With ωB97M-V//ωB97X-D3(BJ), we obtain for the gas-phase dissociation Sc(NHMe)3⁺ → Sc(NHMe)2 + NHMe⁺ (rearranged) (remark: not checked against measurements) a ΔE_diss(0 K) of 2.40 eV. Calculations on hydrogen interstitial in a-InGaZnO4 (N = 168 atoms, sample 8, E_F − E_CBM = 0, with respect to ½H2) with DD-PBE0 (remark: a learned potential made the glass; not checked against measurements) yield a ΔE_f(q = -1) at the lowest-energy site, with q = -1 limited to the hydride of 0.36 eV. Calculations on an extra Rh atom in amorphous SiBCN with 8% H (charge 0, mean over cells) with r2SCAN+rVV10 on r2SCAN geometries (remark: not checked against measurements; the glass is a bond-switching model; the guest binds to a flaw of the glass in some cells; charge or spin leaves the guest in some cells; may be too low, as a lower state was found) yield an E_m for migration 10 Å away from the lowest-energy site of 2.76 eV. With RPBE//r2SCAN+rVV10, we obtain for the etch step *AsH + HF(g) → F (on 1 In) + *AsH-H (HF splitting its H-F bond; once the site has reacted with 1 HF) on bare (110)-oriented InAs substrate (in-plane cell area of 1.57 nm²) (remark: not checked against measurements; other bonds change too) a ΔE of the same dissociation, separated reactants to lowest-energy product found, bonding not necessarily as in the equation of -0.35 eV. With r2SCAN with semicore states, we obtain for an O atom (bonded to 1 In and 3 Zn at 2.01 to 2.07 Å) in amorphous In-Zn-O with In:Zn = 1:3 (sample 6, generated by quenching, no defect introduced) (remark: such values missed their lab check; a learned potential made the glass) a ¹⁷O quadrupole coupling constant (C_Q) of 3.26 MHz. With DFT-PBEsol, we obtain for the band of the torsion of OH bonded to Si (one mode per cell) at the reacting site before the step O-HfCl3* + H2Se → O-HfCl2(SeH)* + HCl (earlier: HfCl4 binds at O-H and loses Cl as HCl) on alpha-cristobalite SiO2 (101) surface carrying 4.9 × 10¹⁴ single silanols/cm² (simulation cell of 1.6 nm²) (remark: such values missed their lab check in r2SCAN+rVV10) a harmonic frequency ω of 529 cm^-1. With PBE0-D3(BJ)/SMD//B3LYP-D4, we obtain for the silicon nitride wet-etch step in which water, aided by H3PO4, cleaves the Si-N bond of the model cluster Si(NHSiH3)(NH2)2-NH2 in aqueous solution (extra explicit waters: 3, etchant: 1 M, mechanism: associative) (remark: this method missed its lab check) a TS2 free energy vs. free reactants (2 H transfers, 25 °C) of -25.0 kJ/mol and an Int3 adduct free energy vs. free reactants (25 °C) of -66.9 kJ/mol. Calculations on the band of the antisymmetric Hf-O stretch of O bonded to three Hf (mixed with the antisymmetric Hf-O stretch of O bonded to two Hf; the highest in wavenumber of 3 such; one mode per cell) at the reacting site after the step O-H* + (O)2HfCl2* → (O)3HfCl* + HCl (earlier: HfCl4 binds at O-H and loses Cl as HCl, then the grafted group loses Cl as HCl to another O-H; one surface proton had also moved) on hydroxylated (001) face of monoclinic-phase HfO2 with bridge-bonded OH at an areal density of 7.6 nm⁻² (simulation cell of 1.1 nm²) with DFT-PBEsol (remark: not checked against measurements; the product may have lower forms) yield a surface-normal component of the infrared intensity per cell of 110 km/mol. With RPBE//r2SCAN+rVV10, we obtain for the reaction Al(CH3CN)* + 3 F* → Al vacancy + AlF3(CH3CN)(g) at a top Al atom (originally bonded to 6 F) on α-AlF3(01-12) at its sixfold-coordinated site (cell area 1.92 nm²) (remark: not checked against measurements; a state may be metastable) an etch product desorption energy of 2.93 eV. With LAK on r2SCAN geometries, we obtain for an In atom (bonded to 5 O at 2.04 to 2.27 Å) in amorphous In-Ga-Zn oxide (In:Ga:Zn = 3:2:1) (defect-free, quenched sample 7) (remark: such values missed their lab check, which had only other elements; a learned potential made the glass) a QCC C_Q for In-115 of -247 MHz. With G0W0@ωB97X-D3(BJ)//ωB97X-D3(BJ), we obtain for gaseous BCl2(NH2) (name: aminodichloroborane) a binding energy of occupied level 7 counted down from the HOMO, degenerate levels counted once of 15.7 eV, a binding energy of occupied level 8 counted down from the HOMO, degenerate levels counted once of 18.3 eV and a binding energy of occupied level 9 counted down from the HOMO, degenerate levels counted once of 18.4 eV. With DFT-r2SCAN, we obtain for the 13 O atoms (those within 4 Å of the defect) at an O vacancy holding one H (charge +1; as H on metal; the missing O was bonded to 1 In and 2 Ga; nearest metals Ga at 1.6 Å, In at 2.2 Å, Ga at 2.8 Å, In at 3.4 Å and Ga at 3.6 Å) in amorphous In-Ga-O with In:Ga = 1:1 (remark: not checked against measurements; a learned potential made the glass; includes a lasting rearrangement of the glass; without the cell's charged background, about 0.2 eV higher per unit of positive charge) a mean O 1s ΔBE (initial state, same atoms, defective minus defect-free) of 0.12 eV. With PBEsol on rescaled r2SCAN geometries, we obtain for a substrate-free layer, 0.84 nm thick, parallel to the (10-10) plane of molybdenum monophosphide (MoP) (P-6m2, No. 187) (6-atomic-layer slab with inequivalent surfaces, ordered O overlayer adsorbed on the P-terminated top at a coverage of 9.7 atoms nm⁻², current in the [1-210] direction at 300 K) (remark: not checked against measurements) a Sharvin conductance per width G_Sh/W at a Fermi-level offset of -0.2 eV of 5.72 G₀/nm, a Sharvin conductance per width G_Sh/W at a Fermi-level offset of -0.1 eV of 5.98 G₀/nm, a Sharvin conductance per width G_Sh/W at a Fermi-level offset of +0.1 eV of 6.04 G₀/nm and a Sharvin conductance per width G_Sh/W at a Fermi-level offset of +0.2 eV of 5.76 G₀/nm. Calculations on a freestanding Hf0.5Zr0.5O2 membrane with (001) faces and 6 cation layers, derived from the polar oIII polymorph (Pca2_1) (polar axis c, Hf and Zr in alternating planes, 1×2 cell, with 2 OH⁻ on the positive face and 2 H⁺ on the negative face, doped with 2 Sm for Hf and 1 O vacancy per 53 Å² cell, dopants in the outermost cation layer at the negative face) with LDA on r2SCAN+rVV10 geometries (remark: not checked against measurements; includes a lasting rearrangement of the host) yield an E_sol(Sm), bixbyite Sm2O3 consumed, monoclinic HfO2 released of -0.612 eV per Sm. With optB88-vdW//rev-vdW-DF2, we obtain for the reaction SiF* + H* → HF* + Si* on Ir(100) (remark: the same calculation in rev-vdW-DF2 missed its lab check) an activation energy relative to the separately adsorbed reactants of 2.30 eV. Calculations on a zinc dopant on a rhodium site (Zn(Rh)) in rhodium aluminide (RhAl) (Pm-3m, No. 221) (chemical potentials bounded by the elemental phases or spontaneous vacancy formation, competing compounds not considered) with PBEsol on r2SCAN geometries (remark: not checked against measurements) yield a defect formation energy of dissolved Zn, Rh-rich chemical potentials, bulk Zn reference of 2.67 eV and a defect formation energy of dissolved Zn, Al-rich chemical potentials, bulk Zn reference of 0.73 eV. Calculations on an Ag atom inserted into amorphous Ga2O3 (Fermi energy at midgap) with PBEsol on r2SCAN geometries (remark: not checked against measurements; a learned potential made the glass) yield an equilibrium charge state of 1 e. Calculations on an N dangling bond (backed by two Si and one Ga) with added F near the interface of Si3N4 on the polar faces of Al0.25Ga0.75N (1.1 Å into the amorphous Si3N4 from interface 1, the metal face, (0001), of Al0.25Ga0.75N against Si3N4) with DFT-HSE06 (remark: one site in one model; the passivant also bonds to other atoms) yield a net magnetic moment (spin only) in charge state +2 of 0.00 μ_B, a shortest bond distance from the F atom, to a neighbouring N, charge state +2 of 1.414 angstrom and a partial charge of the fluorine atom from intrinsic atomic orbitals, charge state +2 of -0.17 e. With r2SCAN+rVV10, we obtain for the band of the rock of CH3 bonded to Si (the highest in wavenumber of 3 such; 3 modes per cell) at the reacting site after the step SiMe3(NMe2) → SiMe3* + NMe2* on Ru(0001) with 0.25 ML of O in hcp hollows, (2×2) (simulation cell of 1.0 nm²) (remark: not checked against measurements; the product may have lower forms) a surface-normal component of the infrared intensity per cell of 110 km/mol. With r2SCAN with HSE06 band edges, we obtain for Re on Sn's site in Zn2SnO4 (P4122) (with the pure elements as reservoirs) (remark: not checked against measurements) a midgap formation energy of 0.27 eV and a favoured charge state with the Fermi energy at the middle of the band gap of 2 e. Calculations on the etch step (*Si)GeBr3 + Br(g) → *Si• + GeBr4(g) (Br• breaking the last Ge-Si back bond, from the Ge side) on Si(111) whose top-layer Si atoms each carry one H (cell area 1.15 nm²) with r2SCAN+rVV10 (remark: this method missed its lab check on barriers; a barrierless path may exist; semilocal DFT tends to lower or remove radicals' barriers) yield an activation barrier relative to the adsorbed state of 0.48 eV, a reverse activation energy from the adsorbed products of 0.96 eV and an E_a,overall (largest rise from any state to a later one, incl. desorption) of 0.48 eV. With RPBE//rev-vdW-DF2, we obtain for the dissociation of adsorbed WBr5 into adsorbed WBr4 and Br on I-covered, Si-terminated tetragonal WSi2(112) (5.6 I nm⁻²) (A = 1.24 nm²) (remark: the surface itself rearranges; the layer has a lower arrangement that the search missed; the layer rearranges into a higher form than its reference, and a lower one may exist; may include a further rebuilding of the surface; the reactant is unbound in this method, so this means little) an E_a from the adsorbed reactant of 1.49 eV. With HISS, we obtain for hydrogen in an interstitial position adjacent to a tin dopant on a gallium site (H(i)–Sn(Ga)) in wurtzite gallium(III) nitride (spin magnetic moments of 1 and 0 μB in charge states +1 and 0, respectively, metastable in charge state 0) (remark: one charge is never the lowest (negative U); such values missed their lab check) a vertical photoluminescence energy for electron capture at charge +1 of 0.59 eV, a vertical electron photoionization energy of the defect in charge state 0 of 2.38 eV, a vertical emission energy for radiative capture of a hole by the defect in charge state 0 of 1.68 eV and a vertical photoionization energy for hole emission from charge state +1 of 3.47 eV. With r2SCAN-D4/SMD//B3LYP-D4, we obtain for the aqueous cleavage of the Si-O bond of Si(OH)F2-OSiH3 (a cluster model of SiO2) by HF with H3PO4 (3 further explicit waters, etchant at 1 mol/L, its parts already together, associative path) (remark: this method missed its lab check; the change with temperature is unreliable) a log10(k_Eyring/s⁻¹) per bond at 80 °C with 1 mol/L pre-associated etchant of 6.5 and a log10(k_Eyring/s⁻¹) per bond at 160 °C with 1 mol/L pre-associated etchant of 5.9. With r2SCAN with semicore states, we obtain for an In atom (bonded to 6 O at 2.10 to 2.58 Å) in amorphous phase of In-Ga-Zn-O with 4:1:1 cation stoichiometry (sample 6, generated by quenching, no defect introduced) (remark: such values missed their lab check, which had only other elements; a learned potential made the glass) a QCC C_Q for In-115 of 269 MHz. Calculations on Al(N(CH3)2)2(acac) adsorbed on Al/Cu-terminated θ-CuAl2(101) (acac: acetylacetonate) with detailed balance with unit sticking on rev-vdW-DF2 (remark: this method missed its lab check on binding energies) yield a log10 of the desorption rate constant in s⁻¹ at 200 °C of -1.7, a log10 of the desorption rate constant in s⁻¹ at 300 °C of 2.1 and a log10 of the desorption rate constant in s⁻¹ at 400 °C of 4.7. With rev-vdW-DF2, we obtain for parallel-stacked 4-layer WS2 with an AbA BcB AbA BcB sequence (stacking notation starts at the bottom, capitals mark anions) (remark: not checked against measurements; this method probably binds layers somewhat too strongly) an interlayer binding energy E_b per interface of 22.50 meV/Å^2. Calculations on HfCp(NMe2)3 adsorbed on hydroxylated monoclinic ZrO2(-111), with 4.5 bridging OH per nm² (associative (non-dissociative) adsorption at 0.75 nm⁻²) with HSE06-D3//r2SCAN+rVV10 (remark: not checked against measurements; partly dissociated, with a bond stretched by over 18%; at best metastable, as a reacted form is lower in r2SCAN+rVV10; a bond of the surface opens) yield an E_slab+ads − E_slab − E_ads,free of -2.18 eV. With transition-state theory on r2SCAN+rVV10, we obtain for the reaction Na-O + NH3 → Na-NH2 + H-O of one molecule with one Na-O bond in Na2Si2O5 with an amorphous structure (at one typical 2.28 Å bond of the attacked NaO5 unit, leaving-group O attached to 1 Si and 3 Na, its other bonds at 86°, 99° and 134° to this one) (remark: not checked against measurements; a learned potential made the glass; other bonds change too; the search is unsure in glasses with a metal; includes the molecule's move from another atom, where it may react more easily; no tunnelling or back reaction) a decadic logarithm of the rate coefficient in s⁻¹ for a molecule in the site neighbouring the bond at 400 °C of 1.7 and a decadic logarithm of the rate coefficient in s⁻¹ for a molecule in the site neighbouring the bond at 900 °C of 6.7. Calculations on a Ga atom (bonded to 4 O; 3.62 Å from the defect) at an O vacancy holding one H (charge +1; as H on metal; the missing O was bonded to 3 Ga; nearest metals Ga at 1.9 Å, Ga at 2.0 Å, Ga at 2.4 Å, Ga at 2.8 Å and Ga at 3.6 Å) in glassy Ga2O3 with LAK on r2SCAN geometries (remark: such values missed their lab check; a learned potential made the glass) yield a ⁷¹Ga NMR quadrupolar coupling parameter C_Q of 31.3 MHz. Calculations on thermal ALD of Al3Sc on Al/Sc-terminated Al3Sc(111) from Sc(Me-amd)Cp2, then AlI3, then H2 (doses: 10 Pa for 2 s then 100 Pa for 10 s then 100 Pa for 10 s, with 5 s purges, Me-amd: N,N'-dimethylacetamidinate) with a mean-field microkinetic model on r2SCAN+rVV10//rev-vdW-DF2 (worse than guessing on published processes) (remark: this model missed its lab check; the model has no sink for the precursor's carbon, so any that stays limits growth; saturation is unsure, as dense layers rebuild the surface; no growth of Al3Sc, with solid AlN favoured; that may be false, as this functional puts deposition too far uphill) yield a net areal density of Al atoms added per cycle at 300 °C of -0.015 atoms/nm² and a net areal density of Sc atoms added per cycle at 300 °C of -0.0052 atoms/nm². With binary-encounter-Bethe (BEB) theory on G0W0 levels//ωB97X-D3(BJ), we obtain for gaseous GaH2I (name: dihydridoiodogallium) (remark: not checked against measurements) a total electron-impact ionization cross section at 10 eV of 0.0488 Å², a total electron-impact ionization cross section at 12 eV of 0.950 Å², a total electron-impact ionization cross section at 15 eV of 2.72 Å², a total electron-impact ionization cross section at 20 eV of 5.12 Å², a total electron-impact ionization cross section at 30 eV of 7.87 Å² and a total electron-impact ionization cross section at 50 eV of 9.50 Å².